Relaxed structures from a DFT study of interstitial Ag at the perfect screw dislocation in ZnS (F-43m)

They can include metastable forms and reference structures, such as a clean host or a free molecule. Learned potentials proposed many of the starting structures, and made any amorphous part.

The defect in the dipole's cell (AgS288Zn288, charge +3), relaxed in r2SCAN:
577
Lattice="20.1315 -18.6379 1.9058 19.5898 18.6379 -1.9058 0 0 15.2456" pbc="T T T"
S 11.751 8.899 -0.911
Zn 24.968 6.66 -0.67
Zn 13.969 9.61 -0.689
Zn 27.184 9.757 -0.744
S 22.776 5.857 -0.556
S 24.978 8.988 -0.609
S 13.986 11.927 -0.648
Zn 18.367 6.563 -0.538
S 18.375 8.894 -0.536
Zn 20.567 9.699 -0.516
S 20.564 12.031 -0.39
Zn 16.167 12.729 -0.447
Zn 22.754 12.837 -0.431
S 16.202 15.06 -0.253
S 22.714 15.167 -0.197
Zn 18.356 15.904 -0.144
S 1.886 -0.38 0.181
Zn 4.065 0.433 0.223
Zn 37.173 0.345 0.272
Zn 11.911 -2.744 0.392
S 34.985 -0.475 0.378
S 8.468 -0.345 0.411
S 29.675 -3.441 0.519
S 4.033 2.756 0.45
Zn 6.223 3.54 0.619
Zn 30.544 0.379 0.734
Zn 32.73 3.459 0.652
S 6.228 5.868 0.665
Zn 29.66 -5.787 0.828
S 32.714 5.791 0.795
S 30.517 2.7 0.853
Zn 8.438 6.605 0.882
Zn 28.293 6.632 1.027
Zn 10.641 9.706 0.962
Zn 9.794 -5.756 1.129
S 10.656 2.678 1.061
S 12.86 5.769 1.119
S 28.29 8.964 1.134
Zn 10.631 0.351 1.157
Zn 26.056 3.586 1.243
S 26.077 5.902 1.223
S 15.068 8.868 1.243
S 7.592 -6.545 1.31
Zn 12.865 3.435 1.262
Zn 15.063 6.538 1.279
Zn 23.87 9.743 1.317
S 9.805 -3.423 1.362
S 28.28 -0.191 1.365
S 17.285 2.671 1.43
S 23.877 2.768 1.423
S 19.477 5.807 1.373
Zn 21.669 6.613 1.357
S 21.675 8.944 1.383
Zn 17.264 9.657 1.365
Zn 31.746 -2.755 1.543
Zn 19.475 3.478 1.47
S 17.262 11.99 1.471
S 23.866 12.076 1.455
Zn 19.45 12.794 1.524
Zn 5.304 -2.657 1.636
S 15.121 -0.466 1.556
Zn 17.304 0.344 1.636
Zn 23.866 0.451 1.607
Zn 28.072 -2.42 1.654
S 21.704 -0.383 1.69
Zn 21.597 15.939 1.737
S 19.417 15.124 1.761
S 19.614 -3.522 2.025
Zn 21.775 -2.699 2.012
S 26.149 -3.461 2.125
Zn 15.243 -2.77 2.062
S 5.17 -0.353 2.111
S 38.302 -0.424 2.148
Zn 0.768 0.394 2.107
Zn 19.749 -15.159 2.33
S 17.508 -6.643 2.343
S 24.131 -6.57 2.346
Zn 19.695 -5.849 2.276
S 13.075 -3.557 2.303
Zn 33.821 0.306 2.316
Zn 7.34 0.454 2.32
S 17.556 -15.964 2.384
S 19.745 -12.827 2.436
Zn 21.94 -12.032 2.444
S 21.943 -9.696 2.424
Zn 15.329 -12.085 2.542
Zn 17.521 -8.975 2.45
Zn 24.14 -8.911 2.489
Zn 26.339 -5.821 2.453
S 31.63 -0.529 2.544
S 33.823 2.643 2.528
S 7.337 2.772 2.536
S 15.326 -9.753 2.585
Zn 13.101 -5.873 2.554
S 28.569 -9.695 2.674
Zn 31.608 6.591 2.726
S 30.766 -6.595 2.778
Zn 29.407 3.501 2.803
S 9.547 5.814 2.817
Zn 10.903 -8.911 2.868
Zn 9.54 3.479 2.923
S 29.402 5.831 2.903
S 11.755 8.901 2.892
S 10.9 -6.575 2.989
Zn 11.755 6.566 2.998
Zn 33 -5.948 3.142
S 27.174 2.84 3.139
Zn 13.961 9.648 3.135
Zn 27.186 9.752 3.066
Zn 6.476 -5.778 3.247
S 33.057 -3.665 3.21
S 11.799 -0.521 3.208
S 13.971 2.642 3.197
S 16.17 5.768 3.197
Zn 24.973 6.652 3.152
S 24.981 8.981 3.206
S 13.961 11.982 3.192
Zn 27.1 0.554 3.277
Zn 16.166 3.436 3.315
Zn 22.775 3.528 3.336
S 22.779 5.854 3.26
Zn 18.365 6.568 3.272
S 18.371 8.9 3.273
Zn 20.564 9.702 3.295
Zn 8.593 -2.615 3.419
Zn 13.974 0.303 3.414
S 20.59 2.715 3.387
S 20.558 12.034 3.419
Zn 16.155 12.756 3.38
Zn 22.75 12.836 3.38
S 6.426 -3.441 3.496
Zn 35.23 -2.85 3.536
S 24.972 -0.334 3.531
S 18.429 -0.425 3.571
Zn 20.608 0.39 3.588
S 16.122 15.091 3.622
S 22.708 15.166 3.614
Zn 18.308 15.896 3.686
S 22.863 -3.495 3.949
Zn 18.528 -2.742 3.923
S 16.355 -3.549 3.986
Zn 24.983 -2.633 3.957
S 1.881 -0.382 3.989
Zn 4.062 0.43 4.033
Zn 37.188 0.343 4.091
S 20.862 -15.919 4.225
S 20.808 -6.613 4.197
Zn 16.401 -5.874 4.246
Zn 22.999 -5.825 4.228
Zn 11.911 -2.744 4.203
S 34.964 -0.483 4.182
S 8.468 -0.346 4.222
Zn 16.434 -15.198 4.306
Zn 23.053 -15.118 4.265
Zn 18.629 -12.072 4.348
Zn 20.824 -8.947 4.323
S 4.031 2.754 4.261
S 16.433 -12.865 4.432
S 23.053 -12.787 4.353
S 18.631 -9.738 4.354
S 25.26 -9.666 4.41
S 14.213 -6.651 4.448
S 27.486 -6.557 4.392
Zn 6.222 3.539 4.43
Zn 25.251 -12.002 4.463
Zn 14.217 -8.98 4.504
Zn 30.49 0.326 4.539
Zn 32.709 3.452 4.452
S 6.229 5.868 4.476
Zn 27.469 -8.905 4.553
S 29.876 -3.494 4.585
S 32.708 5.783 4.605
S 12.01 -9.714 4.743
Zn 29.705 -5.802 4.694
S 30.507 2.665 4.665
Zn 8.438 6.606 4.695
Zn 28.295 6.626 4.837
Zn 10.662 9.663 4.788
Zn 9.794 -5.758 4.94
S 10.656 2.678 4.871
S 12.859 5.77 4.929
S 28.29 8.959 4.944
Zn 10.631 0.351 4.968
S 26.084 5.882 5.044
S 15.068 8.874 5.05
S 7.593 -6.549 5.121
S 28.248 -0.263 5.135
Zn 12.864 3.435 5.072
Zn 26.074 3.562 5.086
Zn 15.061 6.542 5.086
Zn 23.869 9.743 5.128
S 9.805 -3.424 5.173
Ag 33.077 -2.22 5.208
S 17.285 2.674 5.239
S 23.888 2.76 5.245
S 19.476 5.809 5.182
Zn 21.668 6.614 5.168
S 21.674 8.944 5.193
Zn 17.263 9.664 5.175
Zn 28.023 -2.519 5.287
Zn 19.474 3.48 5.28
S 17.26 11.997 5.283
S 23.865 12.075 5.264
Zn 19.45 12.798 5.337
Zn 5.3 -2.658 5.447
S 15.122 -0.464 5.366
Zn 17.304 0.346 5.448
S 21.726 -0.387 5.515
Zn 23.892 0.444 5.45
Zn 21.591 15.94 5.546
S 19.409 15.126 5.573
S 19.64 -3.517 5.85
S 26.111 -3.483 5.891
Zn 15.243 -2.768 5.874
Zn 21.814 -2.703 5.862
S 5.168 -0.354 5.921
Zn 0.77 0.392 5.917
S 38.303 -0.425 5.962
Zn 19.744 -15.161 6.142
Zn 19.7 -5.846 6.092
S 13.076 -3.557 6.114
Zn 7.338 0.452 6.13
S 17.546 -15.968 6.195
S 19.742 -12.83 6.248
S 21.941 -9.699 6.235
S 17.513 -6.641 6.155
S 24.13 -6.579 6.156
Zn 26.339 -5.831 6.249
Zn 33.834 0.362 6.211
Zn 21.938 -12.034 6.256
Zn 17.521 -8.974 6.262
Zn 24.138 -8.917 6.299
S 33.81 2.672 6.346
S 7.335 2.769 6.347
Zn 15.324 -12.087 6.352
S 15.326 -9.755 6.396
Zn 13.102 -5.873 6.365
S 28.575 -9.693 6.489
Zn 30.852 -2.752 6.523
S 31.513 -0.406 6.495
Zn 31.606 6.589 6.538
S 30.816 -6.641 6.615
Zn 29.406 3.492 6.613
S 9.546 5.811 6.629
Zn 10.904 -8.913 6.679
Zn 9.539 3.476 6.735
S 29.401 5.824 6.712
S 11.763 8.883 6.723
S 10.901 -6.577 6.8
Zn 11.757 6.55 6.816
Zn 13.967 9.636 6.95
Zn 27.186 9.751 6.875
Zn 33.005 -5.887 7.005
S 11.798 -0.522 7.018
S 13.969 2.642 7.007
S 27.202 2.76 6.964
S 16.168 5.769 7.004
Zn 24.974 6.65 6.962
S 24.981 8.978 7.016
S 13.978 11.966 7.016
Zn 6.475 -5.78 7.056
Zn 27.185 0.446 7.149
Zn 16.164 3.437 7.123
Zn 22.774 3.526 7.148
S 22.779 5.852 7.069
Zn 18.363 6.569 7.08
S 18.371 8.901 7.08
Zn 20.564 9.703 7.105
Zn 8.59 -2.617 7.229
Zn 13.972 0.303 7.223
S 20.589 2.715 7.196
S 20.559 12.035 7.229
Zn 16.165 12.758 7.202
Zn 22.75 12.838 7.189
S 6.424 -3.443 7.305
S 33.029 -3.57 7.428
S 18.432 -0.423 7.38
S 25.02 -0.352 7.365
Zn 20.611 0.391 7.4
S 22.705 15.168 7.423
Zn 35.212 -2.75 7.505
S 16.151 15.088 7.478
Zn 18.324 15.907 7.509
Zn 18.533 -2.74 7.735
S 16.359 -3.547 7.797
S 22.959 -3.478 7.785
Zn 25.132 -2.641 7.835
S 1.882 -0.381 7.8
Zn 4.062 0.431 7.844
Zn 37.194 0.366 7.899
S 20.862 -15.92 8.034
S 20.823 -6.603 8.008
Zn 23.014 -5.81 8.04
Zn 11.91 -2.744 8.013
S 34.998 -0.449 8.014
S 8.466 -0.348 8.033
Zn 16.438 -15.19 8.121
Zn 23.054 -15.118 8.075
Zn 20.83 -8.938 8.134
Zn 16.403 -5.872 8.057
S 4.031 2.754 8.071
S 16.433 -12.859 8.243
S 23.054 -12.786 8.163
Zn 18.632 -12.066 8.159
S 18.636 -9.731 8.165
S 25.263 -9.664 8.221
S 27.489 -6.546 8.204
Zn 6.222 3.538 8.241
Zn 25.252 -12.001 8.274
Zn 14.217 -8.979 8.315
S 14.215 -6.65 8.259
Zn 32.724 3.479 8.301
S 6.228 5.867 8.287
Zn 27.469 -8.898 8.365
S 32.715 5.806 8.422
Zn 29.734 -5.896 8.505
S 29.923 -3.556 8.488
Zn 30.475 0.451 8.528
S 30.506 2.751 8.517
Zn 8.437 6.603 8.506
S 12.01 -9.715 8.554
Zn 28.293 6.626 8.645
Zn 10.658 9.652 8.613
Zn 9.794 -5.759 8.75
S 10.655 2.675 8.683
S 12.86 5.763 8.748
Zn 10.629 0.349 8.779
S 26.086 5.87 8.847
S 28.289 8.959 8.754
S 7.593 -6.55 8.93
Zn 12.864 3.429 8.886
Zn 26.082 3.546 8.879
Zn 15.063 6.534 8.898
S 15.073 8.864 8.864
Zn 23.87 9.744 8.935
S 9.805 -3.425 8.982
S 17.282 2.673 9.047
S 19.474 5.808 8.989
Zn 21.666 6.614 8.976
S 21.675 8.944 9.001
Zn 17.267 9.659 8.987
S 28.317 -0.345 9.062
S 23.891 2.754 9.051
Zn 19.471 3.48 9.087
S 17.269 11.99 9.098
S 23.868 12.076 9.072
Zn 19.455 12.799 9.15
S 15.119 -0.464 9.175
Zn 5.298 -2.658 9.257
S 21.732 -0.385 9.321
Zn 17.301 0.346 9.254
Zn 23.904 0.436 9.261
S 19.419 15.126 9.392
Zn 21.597 15.942 9.36
Zn 31.905 -2.767 9.459
S 19.654 -3.512 9.656
Zn 15.241 -2.768 9.682
Zn 21.833 -2.703 9.659
S 5.167 -0.353 9.733
Zn 0.776 0.398 9.729
S 26.291 -3.446 9.77
S 38.313 -0.415 9.769
Zn 19.706 -5.841 9.9
S 13.074 -3.557 9.924
Zn 28.423 -2.567 9.874
Zn 7.337 0.452 9.942
S 17.558 -15.948 10.005
Zn 19.755 -15.15 9.953
S 21.949 -9.69 10.045
S 17.518 -6.635 9.966
S 24.147 -6.564 9.965
Zn 33.861 0.338 9.984
S 19.748 -12.82 10.058
Zn 21.944 -12.025 10.066
Zn 17.527 -8.967 10.073
Zn 24.147 -8.903 10.109
Zn 26.35 -5.794 10.074
Zn 15.332 -12.075 10.166
S 15.331 -9.745 10.207
Zn 13.101 -5.873 10.176
S 31.682 -0.493 10.223
S 33.839 2.67 10.16
S 7.335 2.769 10.158
S 28.571 -9.696 10.3
S 30.813 -6.658 10.449
S 9.545 5.81 10.441
Zn 31.609 6.6 10.357
Zn 10.903 -8.913 10.49
Zn 9.539 3.475 10.546
Zn 29.389 3.535 10.457
S 29.397 5.855 10.536
S 11.763 8.879 10.543
S 10.901 -6.577 10.611
Zn 11.756 6.548 10.634
Zn 27.185 9.753 10.685
Zn 33.012 -5.927 10.833
S 11.796 -0.523 10.83
S 13.969 2.639 10.821
S 27.19 2.782 10.779
S 16.172 5.76 10.815
Zn 24.972 6.652 10.761
S 24.98 8.981 10.823
Zn 13.972 9.618 10.766
S 13.984 11.942 10.838
Zn 6.478 -5.779 10.866
Zn 16.165 3.43 10.934
Zn 22.771 3.527 10.949
S 22.778 5.854 10.876
Zn 18.365 6.562 10.891
S 18.378 8.893 10.889
Zn 20.568 9.701 10.914
Zn 8.593 -2.616 11.037
Zn 13.971 0.3 11.035
Zn 27.178 0.471 10.962
S 20.585 2.717 11.002
S 20.569 12.032 11.037
Zn 16.165 12.751 11.012
Zn 22.757 12.838 10.999
S 6.427 -3.442 11.112
S 33.053 -3.618 11.221
S 18.426 -0.422 11.186
S 25.016 -0.354 11.178
Zn 20.605 0.393 11.199
S 22.72 15.168 11.229
Zn 35.197 -2.759 11.321
S 16.148 15.075 11.289
Zn 18.315 15.902 11.323
Zn 18.529 -2.739 11.533
S 16.356 -3.546 11.603
S 22.96 -3.477 11.589
Zn 25.135 -2.659 11.624
S 1.885 -0.379 11.614
Zn 4.064 0.432 11.657
Zn 37.197 0.359 11.71
S 20.867 -15.914 11.846
S 20.825 -6.601 11.818
Zn 23.016 -5.808 11.847
Zn 11.908 -2.745 11.824
S 35.013 -0.459 11.816
S 8.466 -0.348 11.845
Zn 16.45 -15.18 11.937
Zn 23.058 -15.115 11.887
Zn 20.834 -8.936 11.944
Zn 16.404 -5.871 11.867
S 4.033 2.756 11.883
S 23.055 -12.783 11.974
Zn 18.638 -12.06 11.972
S 18.64 -9.727 11.976
S 25.26 -9.663 12.032
S 27.469 -6.553 12.019
S 29.71 -3.446 11.987
S 16.441 -12.849 12.056
Zn 25.253 -11.999 12.085
Zn 14.22 -8.975 12.127
S 14.215 -6.647 12.07
Zn 6.223 3.541 12.053
Zn 32.728 3.463 12.098
S 6.229 5.87 12.099
Zn 27.467 -8.899 12.177
Zn 30.509 0.382 12.23
S 32.715 5.795 12.232
Zn 29.677 -5.778 12.265
S 30.515 2.703 12.3
Zn 8.439 6.608 12.316
S 12.011 -9.706 12.368
Zn 10.647 9.702 12.403
S 10.655 2.674 12.495
Zn 28.288 6.642 12.467
Zn 9.793 -5.758 12.561
Zn 10.63 0.348 12.591
S 12.861 5.76 12.562
S 28.287 8.972 12.57
S 7.592 -6.548 12.741
Zn 12.864 3.427 12.7
Zn 26.059 3.576 12.677
S 26.077 5.894 12.656
Zn 15.067 6.518 12.711
S 15.084 8.844 12.672
Zn 23.87 9.745 12.745
S 9.803 -3.424 12.794
S 19.475 5.808 12.804
Zn 21.667 6.614 12.786
S 21.675 8.945 12.814
Zn 17.274 9.645 12.796
S 28.316 -0.332 12.864
S 17.282 2.672 12.861
S 23.879 2.761 12.857
Zn 19.471 3.479 12.898
S 17.284 11.973 12.898
S 23.867 12.077 12.886
Zn 31.77 -2.763 13.036
S 15.117 -0.465 12.986
Zn 19.465 12.792 12.957
Zn 5.31 -2.655 13.066
S 21.714 -0.383 13.125
Zn 17.299 0.345 13.064
Zn 23.883 0.441 13.052
S 19.448 15.121 13.184
Zn 21.618 15.943 13.164
Zn 21.806 -2.701 13.444
S 19.635 -3.517 13.458
Zn 15.239 -2.769 13.491
S 5.17 -0.352 13.545
Zn 0.773 0.394 13.543
S 26.255 -3.448 13.596
Zn 28.403 -2.598 13.605
S 38.311 -0.42 13.586
Zn 19.703 -5.844 13.709
S 13.072 -3.557 13.735
S 17.565 -15.952 13.819
Zn 19.758 -15.152 13.765
S 17.515 -6.638 13.776
S 24.134 -6.568 13.778
Zn 33.854 0.314 13.766
Zn 7.339 0.455 13.754
S 19.75 -12.821 13.87
Zn 21.945 -12.027 13.878
S 21.947 -9.692 13.857
Zn 17.525 -8.97 13.885
Zn 24.144 -8.906 13.92
Zn 26.334 -5.794 13.884
Zn 15.33 -12.08 13.978
S 15.329 -9.748 14.019
Zn 13.101 -5.872 13.987
S 31.665 -0.512 13.985
S 33.835 2.653 13.965
S 7.336 2.772 13.97
S 28.571 -9.691 14.11
S 30.778 -6.597 14.212
Zn 29.401 3.513 14.239
Zn 31.608 6.594 14.164
Zn 10.903 -8.908 14.304
S 9.545 5.812 14.25
S 29.4 5.841 14.339
S 10.9 -6.573 14.423
Zn 9.54 3.477 14.358
Zn 11.751 6.564 14.437
Zn 32.989 -5.895 14.619
S 11.799 -0.522 14.643
S 13.971 2.638 14.634
S 27.177 2.828 14.57
S 16.173 5.762 14.635
Zn 6.477 -5.778 14.679
Zn 27.137 0.531 14.698
Zn 13.974 0.3 14.849
S 20.582 2.717 14.815
Zn 16.167 3.431 14.751
Zn 22.766 3.531 14.759
S 32.945 -3.582 14.88
S 6.427 -3.441 14.928
Zn 8.593 -2.614 14.852
S 18.42 -0.424 14.998
S 24.994 -0.34 14.974
Zn 20.596 0.393 15.008
Zn 35.113 -2.778 15.086
Zn 18.519 -2.741 15.34
S 16.348 -3.55 15.414
S 22.895 -3.488 15.387
Zn 25.034 -2.649 15.387
S 20.814 -6.608 15.631
S 20.867 -15.918 15.659
Zn 16.444 -15.19 15.744
Zn 23.057 -15.117 15.699
Zn 16.4 -5.874 15.678
Zn 23.004 -5.819 15.659
S 23.054 -12.786 15.787
Zn 18.634 -12.067 15.783
S 18.635 -9.733 15.788
S 25.256 -9.666 15.844
Zn 20.829 -8.943 15.757
S 27.458 -6.559 15.827
S 16.438 -12.858 15.866
Zn 25.251 -12.002 15.897
Zn 14.218 -8.978 15.938
S 14.212 -6.65 15.881
Zn 27.463 -8.907 15.988
S 12.01 -9.711 16.178
